Simulation summary

SiCl* + * → Cl* + Si* on Rh(111), with * a surface site; rev-vdW-DF2; Si-Cl bond length in the transition state (breaking bond) 2.60 Å; TS imaginary mode frequency with a frozen slab (absolute value) 104 1/cm; q_Bader(ads) at the TS 0.42 e; zero-point vibrational energy correction to the forward reaction barrier -0.02 eV
AlCl3 adsorbed on Cu(100), with half a layer of Cl in fourfold hollows (c(2×2)), molecularly adsorbed at 0.99 per nm²; r2SCAN+rVV10; shortest Al-Cl bond length between adsorbate and surface 2.44 Å; largest change in Al-Cl bond length on adsorption 0.031 Å
gas-phase dissociative ionization e⁻ + SnMe3 → SnMe2⁺ + CH3 + 2 e⁻; ωB97M-V//ωB97X-D3(BJ) (remark: not checked against measurements); thermodynamic threshold (T = 0 K) 9.32 eV
gas-phase dissociative electron attachment e⁻ + Se(NMe2) → Se⁻ + NMe2; ωB97M-V//ωB97X-D3(BJ) (remark: not checked against measurements); thermodynamic threshold (T = 0 K) 0.47 eV
polar Pca2₁ Hf0.5Zr0.5O2 containing Gd on 6.25% of cation sites together with compensating O-site vacancies on 1.56% of O sites, coherent with the (111) plane of the polar phase at +1% biaxial strain, in its own most stable orientation, one SQS supercell (Hf15Zr15Gd2O63); r2SCAN+rVV10 (remark: not checked against measurements); shortest lattice parameter of the pseudocubic cell 5.081 Å; intermediate pseudo-cubic cell parameter 5.114 Å; long-axis lattice parameter of the pseudocubic cell 5.286 Å
cobalt disilicide (CoSi2) in Fm-3m, substrate-free layer, 0.71 nm thick, parallel to the (100) plane, 5 atomic layers, Si-terminated on both sides, ordered O adlayer of 7.1 atoms/nm² on the top surface, T = 300 K, transport along [001]; RPBE on rescaled r2SCAN geometries (remark: not checked against measurements); width-normalized ballistic conductance 5.88 G₀/nm; specific ballistic conductance Gb/A 0.635 ×10¹⁵ S/m²; ballistic conductance per unit area normalised by its bulk value 0.806; (σ/τ)/(σ/τ)_bulk at equal constant τ 0.485; ballistic conductance normalised by that of the bare film for the same transport direction 0.854
amorphous HfO2 on amorphous SiO2, Si atom (bonded to 3 O at 1.63 to 1.71 Å and 1 Ti at 2.67 Å; bonded to the added Ti; 1.3 Å into the amorphous SiO2 from the interface) at Ti on Hf's site (charge -3; spin moment 1 μB; at the interface) in a stack; r2SCAN ΔSCF on HSE06 geometries (remark: atoms' shifts narrowly missed their lab check; one small model of the interface; the mean of any spin-split line; includes a wider rearrangement of the stack; atoms move off their sites; the frozen core made Si's shifts 12% too large in test molecules); XPS binding-energy shift of Si 2p from the same atom's defect-free value -1.84 eV
layer of adsorbed C5H5 on the Al/Co-terminated CoAl(110) slab, A = 0.91 nm²; rev-vdW-DF2; work function Φ at 4.4 nm⁻² 3.97 eV; mean net charge per adsorbate from Bader analysis, coverage 4.4 per nm² -0.79 e
Al(CH3)3* dissociation into Al(CH3)2* and CH3* on Mo(111); rev-vdW-DF2; Al-C bond length in the transition state (breaking bond) 2.61 Å; TS imaginary mode frequency with a frozen slab (absolute value) 44 1/cm; q_Bader(ads) at the TS -0.30 e; zero-point vibrational energy correction to the forward reaction barrier -0.04 eV
Cl-covered Ge(111), reaction PH3(g) + Cl* → PH2* + HCl(g) (exchange with a surface group; the two bonds swap partners) at a surface Ge atom, 1.25 nm² cell; HSE06-D3(BJ)//r2SCAN+rVV10 with a ωB97M-V cluster correction (remark: not checked against measurements); adsorption energy before reaction, E(adsorbed) − E(separated) -0.15 eV; reaction energy after desorption of the gaseous product, relative to the separated reactants 0.09 eV; reaction energy ΔE, separated reactants → adsorbed products (before desorption) -0.06 eV; desorption energy of the gas-phase product 0.15 eV
Ga dangling bond (backed by two As and one O) with added Cl near the interface of Al2O3 on Ga-terminated GaAs(001), 0.5 Å from interface 2 on the GaAs side, bottom cation-terminated GaAs(001) surface in contact with Al2O3; HISS (remark: one site in one model; shallow levels aren't counted; a lower structure may be missing); q (E_VBM ≤ EF ≤ E_CBM, GaAs) 0.00 e
ML GeSe (structure type: SnS), biaxial strain ε = -1%, zero polar displacement, lattice fixed to that of the polar phase; HSE06 on r2SCAN+rVV10 geometries (remark: not checked against measurements); total energy minus that of the polar form 473.45 meV per 4-atom cell
layered hexagonal (held flat) AlN with Sc on 33.3% of the cation sites, stress-free, one quasi-random Al32Sc16N48 cell; PBEsol; a lattice parameter 3.434 Å; c 4.270 Å
amorphous SiO2 with a surface OH density of 4.1 nm⁻², Si atom (in C2H7OSi; bonded to O and 2 C, and to O of the surface) of the adsorbed product of the step O-SiMe2(NMe2)* + H2O → O-SiMe2(OH)* + HNMe2 (earlier: SiMe2(NMe2)2 binds at O-H and loses NMe2 as HNMe2), coverage = 0.69/nm2; r2SCAN on r2SCAN+rVV10 geometries (remark: one small patch, and a learned potential made the glass; the surface is metastable, as it has a lower form; the product may have lower forms); Bader charge on Si in the ground state 3.01 e; Bader charge on Si in the core-hole state, including the charge of the hole 2.54 e; gain in QTAIM electron population of the adsorbate due to the core hole (exaggerates the charge transfer) 0.21
CNH* → CN* + H* on the Si-terminated Mo3Si(110) surface; RPBE//rev-vdW-DF2 (remark: not checked against measurements); ΔrE for separately adsorbed species 0.63 eV
Si-terminated PtSi(011) slab (axes b < a < c) carrying adsorbed Pt(CH3)2(CO)2; optB88-vdW//rev-vdW-DF2 (remark: the same calculation in rev-vdW-DF2 missed its lab check); adsorption energy E_ads (negative = bound) -1.43 eV; E_f (vs. Pt(s), CH4(g), H2O(g), H2(g)) 4.64 eV
amorphous In-Ga-Zn oxide (In:Ga:Zn = 5:1:3), In atom (with a share of the trapped electrons; neighbours O at 2.06, 2.17, 2.30 and 2.39 Å; nearest metal In at 2.92 Å; 1.68 Å from the defect) at an O vacancy (charge 0; the missing O was bonded to 3 In and 1 Zn; nearest metals In at 1.7 Å, In at 1.8 Å, In at 2.7 Å, Zn at 2.7 Å and In at 3.6 Å); HSE06 on r2SCAN geometries (remark: such values missed their lab check, which had only other elements; a learned potential made the glass; the sign means little, as η is near 1); indium-115 quadrupolar coupling C_Q 256 MHz; asymmetry parameter η of the electric field gradient tensor 0.97
pair of bare Mo(110) and, as its reference, amorphous SiO2 with 4.1 OH/nm², initial uptake of MoO2Cl2 after the inhibitor HCOOH (100 Pa; a layer with a one-molecule gap in each cell wherever it stays), under 10 Pa of precursor; transition-state theory on r2SCAN+rVV10 (no better than guessing on published processes) (remark: this method missed its lab check on sticking probabilities; first steps on ideal surfaces, not a film's selectivity; one patch of a glass that a learned potential made; the slab has a lower form; this approach missed its lab check on selectivity; uptake on SiO2 may be too low); log10 of the ratio of the uptake rate on Mo(110) to that on SiO2 at 250 °C 6.6
the aqueous oxidation of the Si-Si bond of Si(OH)3-SiH3 (a cluster model of silicon) by H2O2, 6 further explicit waters, etchant at 1 mol/L, multistep oxidation; LC-ωPBE-D3(BJ)/SMD//B3LYP-D4 (remark: this method missed its lab check; in ωB97M-V/SMD it lies below a neighboring minimum, so is no barrier from that side); first transition-state free energy with respect to infinitely separated reactants (silicon–oxygen bond formation and hydrogen transfer, 25 °C) 71.2 kJ/mol
free-standing (111) slab of polar orthorhombic (Pca21) Hf0.5Zr0.5O2 with 5 cation layers, polar axis c, Hf and Zr in alternate planes, at -3% biaxial strain, with 1 × (OH⁻ added on the positive face and H⁺ added on the negative face) per 43 Å² cell; r2SCAN+rVV10 (remark: not checked against measurements; sensitive to the arrangement of H); vacuum level on the side the polarization points toward minus that on the opposite side 0.06 eV
In2Bi in P63/mmc, r2SCAN-relaxed structure; r2SCAN+SOC + Boltzmann transport with a constant mean free path (remark: the same calculation in r2SCAN missed its lab check; without dispersion, so weakly bound layers or chains may lie too far apart); apparent carrier concentration from the magnitude of the mean Hall coefficient at 295 K 1.65 ×10²² cm⁻³; μ_Hall/ℓ (T = 295 K, MFP ℓ in nm) 2.43 cm² V⁻¹ s⁻¹
wurtzite-type Ga0.67Sc0.33N(0001) capacitor with Nb-terminated NbN(111) electrodes at zero bias, film thickness 8 cation planes, less abundant cation ordered in zigzag chains, rock-salt-structured NbN strained in-plane to match the film, atomically sharp interfaces, single-domain state; HSE06 band edges on the r2SCAN+rVV10 line-up (remark: this method missed its lab check; the electrode is strained by up to 6.2%); electron Schottky barrier height with polarization pointing away from the interface 1.49 eV; Schottky barrier for electrons ΦBn (P toward the contact) 1.35 eV; Φp (P pointing away from the interface) 2.84 eV; Φp (P pointing toward the interface) 2.98 eV
free-standing ZrO2 slab (parent phase: antipolar orthorhombic Pbca, orientation: (011), cation layers: 8), reference cell for hkl: 10.1 × 5.3 × 5.1 Å, adsorbate loading per face: 3 H2O per 74 Å²; r2SCAN+rVV10 (remark: not checked against measurements; sensitive to the arrangement of H); mean nearest-neighbor cation–anion distance in cation layer 1 from the face with higher E_vac 2.104 Å; mean nearest-neighbor cation–anion distance in cation layer 2 from the face with higher E_vac 2.151 Å; mean nearest-neighbor cation–anion distance in cation layer 3 from the face with higher E_vac 2.149 Å; mean nearest-neighbor cation–anion distance in cation layer 4 from the face with higher E_vac 2.151 Å; mean nearest-neighbor cation–anion distance in cation layer 5 from the face with higher E_vac 2.151 Å; mean nearest-neighbor cation–anion distance in cation layer 6 from the face with higher E_vac 2.149 Å
gaseous GaCl(NH2)2, name: diamidochlorogallium; ωB97X-D3(BJ); ZPE correction 1.412 eV; lowest harmonic vibrational wavenumber 128 1/cm; maximum harmonic vibrational wavenumber 3736 1/cm